## rhombohedral Al3 Ni1 (space group R-3m), (11-20) surface plane, 5.7 Å thin film
DFT (PBE) results
average DOS within approximately ±0.2 eV of the Fermi level: 0.542 states/eV per atom

## B2 YAu (space group Pm-3m)
DFT (PBE) results
average DOS within approximately ±0.2 eV of the Fermi level: 0.604 states/eV per atom
mean Fermi speed: 6.057 10⁵ m/s